DFT results

interstitial H in amorphous In-Ga-Zn oxide (In:Ga:Zn = 1:4:1) (174-atom sample no. 5) was studied in r²SCAN + transition-state theory (remark: a learned potential made the glass; not checked against measurements), where its D(H⁺)/D(D⁺) at 100 °C equals 1.3, its D(H⁺)/D(D⁺) at 200 °C equals 1.3, its D(H⁺)/D(D⁺) at 300 °C equals 1.3 and its D(H⁺)/D(D⁺) at 400 °C equals 1.3. Within r²SCAN + transition-state theory, hydrogen interstitial (H_i) in a-In-Ga-Zn-O with In:Ga:Zn = 1:3:6 (number of atoms: 154, sample index: 4) (remark: a learned potential made the glass; not checked against measurements) is found to have a D(H⁺)/D(D⁺) at 100 °C of 1.3, a D(H⁺)/D(D⁺) at 200 °C of 1.4, a D(H⁺)/D(D⁺) at 300 °C of 1.4 and a D(H⁺)/D(D⁺) at 400 °C of 1.4. Within r²SCAN + transition-state theory, interstitial H in amorphous InGaZnO4 of low density (5.24 g/cm³) (168-atom sample no. 6) (remark: a learned potential made the glass; not checked against measurements) is found to have a D(H⁺)/D(D⁺) at 100 °C of 2.7, a D(H⁺)/D(D⁺) at 200 °C of 2.2, a D(H⁺)/D(D⁺) at 300 °C of 2.0 and a D(H⁺)/D(D⁺) at 400 °C of 1.8. hydrogen interstitial (H_i) in a-In-Ga-Zn-O with In:Ga:Zn = 3:1:1 (number of atoms: 168, sample index: 8) was studied in r²SCAN + transition-state theory (remark: a learned potential made the glass; not checked against measurements), where its D(H⁺)/D(D⁺) at 100 °C equals 3.2, its D(H⁺)/D(D⁺) at 200 °C equals 2.3, its D(H⁺)/D(D⁺) at 300 °C equals 2.0 and its D(H⁺)/D(D⁺) at 400 °C equals 1.8. Within r²SCAN + transition-state theory, interstitial H in amorphous Ga-Zn oxide (Ga:Zn = 1:5) (150-atom sample no. 2) (remark: a learned potential made the glass; not checked against measurements) is found to have a D(H⁺)/D(D⁺) at 100 °C of 2.3, a D(H⁺)/D(D⁺) at 200 °C of 1.9, a D(H⁺)/D(D⁺) at 300 °C of 1.8 and a D(H⁺)/D(D⁺) at 400 °C of 1.7. Within r²SCAN + transition-state theory, interstitial H in amorphous In2O3 (180-atom sample no. 4) (remark: a learned potential made the glass; not checked against measurements) is found to have a D(H⁺)/D(D⁺) at 100 °C of 2.8, a D(H⁺)/D(D⁺) at 200 °C of 2.1, a D(H⁺)/D(D⁺) at 300 °C of 1.8 and a D(H⁺)/D(D⁺) at 400 °C of 1.6. Within r²SCAN + transition-state theory, interstitial H in amorphous In-Ga-Zn oxide (In:Ga:Zn = 5:1:3) (168-atom sample no. 2) (remark: a learned potential made the glass; not checked against measurements) is found to have a D(H⁺)/D(D⁺) at 100 °C of 2.8, a D(H⁺)/D(D⁺) at 200 °C of 2.2, a D(H⁺)/D(D⁺) at 300 °C of 1.8 and a D(H⁺)/D(D⁺) at 400 °C of 1.6. Within r²SCAN + transition-state theory, hydrogen interstitial (H_i) in a-In-Ga-Zn-O with In:Ga:Zn = 1:1:4 (number of atoms: 156, sample index: 1) (remark: a learned potential made the glass; not checked against measurements) is found to have a D(H⁺)/D(D⁺) at 100 °C of 2.9, a D(H⁺)/D(D⁺) at 200 °C of 2.1, a D(H⁺)/D(D⁺) at 300 °C of 1.8 and a D(H⁺)/D(D⁺) at 400 °C of 1.6. H at an interstitial site in amorphous In-Zn oxide (In:Zn = 1:3 at. ratio) (number of atoms: 153, sample index: 5) was studied in r²SCAN + transition-state theory (remark: a learned potential made the glass; not checked against measurements), where its D(H⁺)/D(D⁺) at 100 °C equals 1.7, its D(H⁺)/D(D⁺) at 200 °C equals 1.5, its D(H⁺)/D(D⁺) at 300 °C equals 1.4 and its D(H⁺)/D(D⁺) at 400 °C equals 1.4. H at an interstitial site in amorphous Ga-Zn oxide (Ga:Zn = 5:1 at. ratio) (number of atoms: 174, sample index: 3) was studied in r²SCAN + transition-state theory (remark: a learned potential made the glass; not checked against measurements), where its D(H⁺)/D(D⁺) at 100 °C equals 2.3, its D(H⁺)/D(D⁺) at 200 °C equals 2.1, its D(H⁺)/D(D⁺) at 300 °C equals 1.9 and its D(H⁺)/D(D⁺) at 400 °C equals 1.7. Within r²SCAN + transition-state theory, hydrogen interstitial (H_i) in a-In-Ga-Zn-O with In:Ga:Zn = 2:1:2 (number of atoms: 161, sample index: 3) (remark: a learned potential made the glass; not checked against measurements) is found to have a D(H⁺)/D(D⁺) at 100 °C of 1.2, a D(H⁺)/D(D⁺) at 200 °C of 1.2, a D(H⁺)/D(D⁺) at 300 °C of 1.3 and a D(H⁺)/D(D⁺) at 400 °C of 1.4. Within r²SCAN + transition-state theory, interstitial H in amorphous In-Ga-Zn oxide (In:Ga:Zn = 3:2:1) (174-atom sample no. 7) (remark: a learned potential made the glass; not checked against measurements) is found to have a D(H⁺)/D(D⁺) at 100 °C of 1.4, a D(H⁺)/D(D⁺) at 200 °C of 1.4, a D(H⁺)/D(D⁺) at 300 °C of 1.4 and a D(H⁺)/D(D⁺) at 400 °C of 1.4. Within r²SCAN + transition-state theory, H at an interstitial site in amorphous In-Ga oxide (In:Ga = 1:5 at. ratio) (number of atoms: 180, sample index: 5) (remark: a learned potential made the glass; not checked against measurements) is found to have a D(H⁺)/D(D⁺) at 100 °C of 3.7, a D(H⁺)/D(D⁺) at 200 °C of 2.8, a D(H⁺)/D(D⁺) at 300 °C of 2.3 and a D(H⁺)/D(D⁺) at 400 °C of 2.0. Within r²SCAN + transition-state theory, H at an interstitial site in amorphous Ga-Zn oxide (Ga:Zn = 1:1 at. ratio) (number of atoms: 162, sample index: 5) (remark: a learned potential made the glass; not checked against measurements) is found to have a D(H⁺)/D(D⁺) at 100 °C of 2.2, a D(H⁺)/D(D⁺) at 200 °C of 1.9, a D(H⁺)/D(D⁺) at 300 °C of 1.8 and a D(H⁺)/D(D⁺) at 400 °C of 1.7. H at an interstitial site in amorphous In-Zn oxide (In:Zn = 5:1 at. ratio) (number of atoms: 174, sample index: 4) was studied in r²SCAN + transition-state theory (remark: a learned potential made the glass; not checked against measurements), where its D(H⁺)/D(D⁺) at 100 °C equals 3.1, its D(H⁺)/D(D⁺) at 200 °C equals 2.4, its D(H⁺)/D(D⁺) at 300 °C equals 2.1 and its D(H⁺)/D(D⁺) at 400 °C equals 1.9. hydrogen interstitial (H_i) in a-In-Ga-Zn-O with In:Ga:Zn = 2:2:1 (number of atoms: 168, sample index: 6) was studied in r²SCAN + transition-state theory (remark: a learned potential made the glass; not checked against measurements), where its D(H⁺)/D(D⁺) at 100 °C equals 1.4, its D(H⁺)/D(D⁺) at 200 °C equals 1.6, its D(H⁺)/D(D⁺) at 300 °C equals 1.6 and its D(H⁺)/D(D⁺) at 400 °C equals 1.5.